Calculated properties

[r²SCAN+SOC] BaMnRhO6 (P312): Mn orbital moment for magnetization along the c axis = -0.019 Bohr magnetons, Rh orbital moment for magnetization along the c axis = 0.009 Bohr magnetons, Mn orbital moment for magnetization along [1 −1 0] = -0.017 Bohr magnetons, Rh orbital moment for magnetization along [1 −1 0] = 0.015 Bohr magnetons
[r²SCAN+SOC] CrCu3Au12 (P4/mmm): Cr orbital moment for magnetization along the c axis = -0.032 Bohr magnetons, orbital moment per Cr atom (M ∥ a) = -0.028 Bohr magnetons
[r²SCAN+SOC] ScCoPtGa (F-43m): Co orbital moment for magnetization along the c axis = 0.039 Bohr magnetons, orbital moment per Co atom (M ∥ a) = 0.048 Bohr magnetons
[r²SCAN+SOC] Mg2MnTaN4 (P2/m): Mn orbital moment for magnetization along [302] = -0.014 Bohr magnetons, orbital moment μ_L of Mn for b-axis magnetisation = -0.013 Bohr magnetons